Computed values

Task: estimate the r²SCAN on r²SCAN+rVV10 geometries result for an unsupported 6-cation-layer slab model of the rutile (P42/mnm) TiO₂ (110) surface (1 Hf_Ti in a bare 2×1 cell of 38 Å², dopants in the first subsurface cation layer) (remark: not checked against measurements).
Answer: solution energy (taking up monoclinic HfO2 and giving off rutile TiO2) 0.529 eV per Hf and ΔE_vac(doped) − ΔE_vac(undoped) with ΔE_vac taken as dopant-side face minus far face 0.28 eV